{"formula": "monoclinic ordered Hf0.5Zr0.5N", "sg": "C2/m, #12", "case": "ε_biax = +1% in the (001) plane", "xc": "DFT (PBEsol)", "V/N [A^3/atom]": 11.7}
{"formula": "tetragonal RhCuIn3", "sg": "I4mm, #107", "xc": "PET-OMat-S (machine-learned potential)", "V/N [A^3/atom]": 19.2}
{"formula": "rhombohedral Mg2HfGeO6", "sg": "R3, #146", "case": "R3 chemical order, 100% hetero-pairs", "xc": "MACE-MPA-0 (machine-learned potential)", "V/N [A^3/atom]": 10.8}
{"formula": "HfZr2Mn3", "sg": "P-3m1", "case": "no spin", "xc": "DFT (PBEsol)", "V/N [A^3/atom]": 15.4}